Calculated properties

Compound, Case, Method, Remark, Core-level Sb 3d5/2 binding-energy shift (relative to Sb bonded to 3 O in gaseous Sb(OEt)3) [eV], Final-state (screening) part of the Sb 3d5/2 shift (relative to Sb bonded to 3 O in gaseous Sb(OEt)3) [eV]
hydroxylated α-Al2O3(0001) (15.3 bridging OH/nm²), "Sb atom (in C4H10O2Sb; bonded to 2 O, and to O of the surface) of the adsorbed product of the step O-H* + Sb(OEt)3 → O-Sb(OEt)2* + EtOH, coverage 0.73 per nm²", r2SCAN ΔSCF on r2SCAN+rVV10 geometries, "not checked against measurements; the product may have lower forms; less sure, as electrons probably drifted into a level that the hole pulls down", -1.62, -0.92